formula & space group & theory & result \\
\hline
Ag$_2$UO$_4$ & I4/mmm, No. 139 & HISS+SOC & V/N 15.4 Å3/atom \\
Ti$_6$HfTa$_2$In$_3$ & Cmmm, No. 65 & mBEEF & mean density of states in a window of roughly ±0.4 eV centred on E$_F$ 1.095 states/eV per atom \\